{"formula": "C4S6", "sg": "P21/c, #14", "case": "6 GPa", "xc": "DSH", "theoretical lowest direct band-gap energy E_dir [eV]": 1.986}
{"formula": "CdGeS2", "sg": "P4/mmm, #123", "xc": "PET-OMat-S (machine-learned potential)", "compression modulus [GPa]": 67}
{"formula": "MgTi4N5", "sg": "Immm", "xc": "PET-MAD-S 1.6 (machine-learned potential)", "mean atomic volume [Å^3/atom]": 9.6}
{"formula": "LaCrC2", "sg": "Amm2", "case": "at 2 GPa", "xc": "OFR2", "net magnetization [Bohr magnetons per atom]": 0.37}
{"formula": "ordered Sn0.5Ge1.5C3", "sg": "R3m, #160", "xc": "HISS", "theoretical bandgap [eV]": 0.00}
{"formula": "SrNiF4", "sg": "Cmcm", "xc": "WC", "maximum site-projected spin moment [μB]": 1.716}
{"formula": "Ni2CoMnB4", "sg": "Pm, #6", "xc": "PET-OMat-S (machine-learned potential)", "frequency of the lowest Γ-point optical mode (negative values denote imaginary frequencies) [cm⁻¹]": 186.6}
{"formula": "Al4AuCuY6", "sg": "I4/mmm, #139", "xc": "r2SCAN", "compression modulus [GPa]": 70}
{"formula": "AgCu2Au", "sg": "I-4m2, #119", "xc": "PBEsol", "C13 [GPa]": 134.2, "C33 [GPa]": 198.7, "C44 [GPa]": 49.19, "Poisson's ratio (Hill)": 0.420}
{"formula": "Mg4Na2Cs2Sb3As", "sg": "I4mm, #107", "xc": "PBEsol", "mean atomic volume [Å^3/atom]": 32.1}
{"formula": "InAuSr", "sg": "Pnma, #62", "case": "ε_biax = +0.75% in the (001) plane", "xc": "r2SCAN", "distance from strontium to the furthest atom in its first coordination sphere [Å]": 4.038, "lattice strain Δd/d0 of the (001) planes [%]": -0.982}
{"formula": "ordered Sn0.5Si3.5C", "sg": "Cm, #8", "case": "ε_biax = -0.8% in the (001) plane", "xc": "PBEsol", "mean atomic volume [Å^3/atom]": 16.7}